Calculated properties

Compound & Space group & System & Functional & Remark & Result \\
\hline
orthorhombic Ga2BiSbO8 & Cmmm & neutral Bi vacancy defect, supercell size: 48 atoms, reference: pure elements & HSE06 hybrid DFT & doubtful: it includes the strain energy of another functional's geometry & defect formation energy 11.67 eV \\
GdCuOSe & P4/nmm & (100) surface, 3.9 Å film & DFT (PBEsol) & - & surface energy 0.75 J/m2 \\